Crystal  Space group  System  Method  Result  observed
RbLiBeF$_{4}$  Pna2$_{1}$  -  PBE0  computed band gap E$_{g}$ 9.8 eV  -
HBO$_{2}$  Cc  -  PBE0  formation enthalpy -1.9 eV atom⁻¹  HBO2 (orthorhombic, HBO2-III, Pnma): formation enthalpy -2.04 eV/atom (298.15 K)
CsCaAs  P4/nmm  -  PBE  V/N 38 Å³/atom  -
V$_{2}$WRu$_{9}$  R3m  -  r²SCAN  incompressibility 301 GPa  -
Rb$_{2}$MgH$_{4}$  Pnma  -  r²SCAN  V/N 20 Å³/atom  -
Li$_{3}$AsF$_{6}$  C2/m  -  r²SCAN  crystal density 3.03 g/cm³; energy relative to competing phases 42 meV per atom  -
FeBO$_{3}$  Pnma  compare: structure  LDA against the same structure  total energy in the local density approximation minus that of the lower structure in the attempt's report 84 meV per atom  -
perovskite SrCrO$_{3}$  -  -  r2SCAN+U  crystal density 5.60 g/cm³; total density of states (TDOS) at E$_{F}$ 0.57 per eV per atom  -
CrVSiN$_{4}$  Imma  -  r²SCAN  formation enthalpy -0.9 eV atom⁻¹  -
PrMg5Pt2  Immm  -  PBEsol  crystal density 6.38 g/cm³; total density of states (TDOS) at E$_{F}$ 0.50 per eV per atom  -
KTl$_{2}$MoF$_{6}$  Fm-3m  -  HSE06  computed E$_{g}$ (direct) 2.25 eV  -
LiTlSe$_{2}$  P-4m2  -  r²SCAN  crystal density 5.64 g/cm³; energy relative to competing phases -14 meV per atom; cohesive energy of the solid 2.92 eV atom⁻¹  -